Calculated properties

Formula  Space group  Case  Theory  Remark  Phonon thermal conductivity at room temperature and a defect density of 1 × 10¹⁷ cm⁻³ [W m⁻¹ K⁻¹]  300 K lattice thermal conductivity at a defect density of 1E18 cm-3 [W m⁻¹ K⁻¹]  Lattice thermal conductivity (LTC) with 1 × 10^19 defects/cm^3 at room temperature [W m⁻¹ K⁻¹]  Lattice thermal conductivity at room temperature for a defect concentration of 1 × 10²⁰ cm⁻³ [W m⁻¹ K⁻¹]
4H-SiC  P63mc  Y on Si's site, 4H polytype, quasi-cubic (k) Si site, neutral, 1 unpaired electron, averaged over directions  r²SCAN + T-matrix and Boltzmann transport  this method missed its lab check; leaves out scattering by the defect's spin or reorientation; rough, as its electronic state depends on the k-points  424  395  293  137